When Li2Ga2SSe3 (C2) is calculated with HSEsol, the electron effective mass is 0.26 electron masses. When MgScSe2 (R-3m) is calculated with LDA, the density of states within about 0.2 eV of the Fermi level is 0.507 states/eV per atom and the mean Fermi velocity is 3.972 10⁵ m/s. We ran PET-OMAD-S (machine-learned potential) on TaNb5As2P4 (Imm2) (biaxially strained by -2% in the (001) plane) (remark: without LO-TO splitting) and found that its highest zone-center phonon is 389 cm⁻¹. We ran PBEsol on Ge6S2Se3Te (P2/m) and found that its shear modulus (Hill average) is 46.19 GPa, its Young's modulus (Hill average) is 112.2 GPa, its Poisson's ratio (Hill average) is 0.214, its longitudinal speed of sound in a polycrystal is 4.757 km/s, its transverse speed of sound in a polycrystal is 2.869 km/s and its elastic Debye temperature is 340.6 K.